Simulation summary

CsLiHgF6 (P-31c) was studied in GGA-PBEsol, where its volume equals 18.5 Å³/atom. Ti<sub>4</sub>RuFe<sub>3</sub> (I4/mmm) (under 4 GPa) was studied in r2SCAN meta-GGA, where its volume equals 13.0 Å³/atom. Ru<sub>2</sub>Pt<sub>2</sub>Ni<sub>5</sub> (C2/m) was studied in r2SCAN meta-GGA, where its density of states within about 0.2 eV of the Fermi level equals 1.173 states/eV per atom, its spin polarisation near the Fermi level equals -11.00 % and its largest spin moment on one atom equals 0.902 μB. Within HLE17, Cs<sub>2</sub>MgZnP<sub>2</sub> (P-4m2) is found to have a calculated band gap of 1.44 eV.